DFT results

Eu$_2$ZnGe$_2$OS$_6$ (space group P$\bar{4}$2$_1$m) by HSE06+D3 => V/N 21.9 Å³ per atom
rock-salt MgS by rVV10 => elastic modulus C$_{33}$ 137 GPa, elastic modulus C$_{44}$ 55.3 GPa, elastic modulus C$_{66}$ 55.3 GPa
C15 PrPt$_2$ by MACE-MPA-0 (a learned potential that was trained on PBE), at its own relaxed structure and not DFT's => E$_f$ -1.04 eV atom⁻¹
ZnS$_2$ (space group Pa$\bar{3}$) by MS2 => E$_f$ -0.40 eV atom⁻¹